Simulation summary

| compound | symmetry | method | enthalpy of formation [eV atom⁻¹] | measured |
|---|---|---|---|---|
| fluorite-type CrO2 | Fm-3m | DFT (LDA) | -2.00 | CrO2 (P42/mnm): formation enthalpy -590 kJ/mol (298 K) |